We ran rev-vdW-DF2 on adsorbed O2 on chd-precovered (1.2 nm⁻²) Ru(10-15) (1.69 nm² cell, chd: 1,3-cyclohexadiene) (remark: an adsorbed state may be short-lived; it may split as it lands) and found that its Bader net charge Q_ads is -0.86 e, its ΔΦ_ads is 0.18 eV and its maximum harmonic vibrational wavenumber of the adsorbate is 566 1/cm.
When Ru(EtCp)2 adsorbed on GaN(0001), with NH2 on three in four of the top Ga atoms and NH3 on the rest (coverage 0.95 per nm², intact) is calculated with r²SCAN+rVV10 (remark: the slab has an unscreened polarization field), the sum of the net atomic Bader charges over the adsorbate is -0.03 e and the adsorption-induced change in vacuum level, ΔE_vac is 0.03 eV.